Computed values

[HSE] β-silicon nitride (space group P6_3/m), As on the N site, charge +1, spin 1/2, on the N site with 3 Si at a mean 1.73 Å, about C3h symmetry, nucleus: N with 3 Si at 1.73 Å, 5.77 Å from the atom with the most spin, mean of 2 alike (remark: this charge is never the stable one): principal component of A(¹⁴N) with the smallest absolute value = 0.24 MHz, ¹⁴N A-tensor eigenvalue of intermediate magnitude = 0.24 MHz, A(¹⁴N) principal value (largest in magnitude) = 1.20 MHz, core polarisation term of the ¹⁴N isotropic HFCC = -0.27 MHz